First-principles data

Within r2SCAN + spin-orbit coupling, CuKCl4 (P2_1/c, No. 14) is found to have a valence spin splitting of 0.00 meV, a valence spin splitting coefficient α of 0.00 eV Å, a conduction spin splitting of 0.00 meV and a conduction spin splitting coefficient α of 0.00 eV Å. Within r2SCAN + spin-orbit coupling, Cs2S (P63/mmc) is found to have a valence spin splitting of 0.00 meV, a valence spin splitting coefficient α of 0.00 eV Å, a conduction spin splitting of 0.00 meV and a conduction spin splitting coefficient α of 0.00 eV Å. Within r2SCAN + spin-orbit coupling, GaPSe4 (I-4, No. 82) is found to have a valence spin splitting of 8 meV, a valence spin splitting coefficient α of 0.18 eV Å and a conduction spin splitting of 0.00 meV. Ca4LaO10B3 (Cm, No. 8) was studied in r2SCAN + spin-orbit coupling, where its valence spin splitting equals 0.00 meV and its conduction spin splitting equals 0.00 meV.